We ran transition-state theory on optB88-vdW//r2SCAN+rVV10 on the reaction OH* + MeSH → SMe* + H2O (MeSH = methanethiol) on methylated a-SiO2 (SiOCH model) with 2.8 Si-CH3 and 1.4 OH per nm² (1.45 nm² supercell, gas pressure 10 Pa) (remark: r2SCAN+rVV10 missed its lab check on sticking probabilities; one patch of a glass that a learned potential made; the slab may have a lower form; with estimated vibrations) and found that its Arrhenius activation energy of the reaction from the adsorbed state (250 °C) is 1.61 eV, its log10 of the rate constant of the reaction from the adsorbed state in s⁻¹ (250 °C) is -4.3, its log10 of the reverse rate constant in s⁻¹ (250 °C) is 4.2 and its log10 of the reaction probability per collision (250 °C) is -14.6. When the reaction O-H* + MoCl5 → O-MoCl4* + HCl at a full inhibitor layer of acetic acid (bound by AcOH + OH* → C2H3O2* + H2O; 5.4 per nm²), less one molecule per cell, on a-Al2O3 (7.2 OH/nm²) (1.11 nm² supercell, gas pressure 10 Pa) is calculated with transition-state theory on rev-vdW-DF2//r2SCAN+rVV10 (remark: not checked against measurements; a surface atom is drawn up, over an unknown barrier; from a constrained structure, not a true saddle; one patch of a glass that a learned potential made; the reference layer relaxed to a lower form; the slab has a lower form; the top may be a constrained point on the way into the layer; with estimated vibrations), the Arrhenius activation energy of the reaction from the adsorbed state (400 °C) is 2.49 eV, the log10 of the rate constant of the reaction from the adsorbed state in s⁻¹ (400 °C) is -5.5, the log10 of the reverse rate constant in s⁻¹ (400 °C) is -0.1 and the log10 of the reaction probability per collision (400 °C) is -18.0.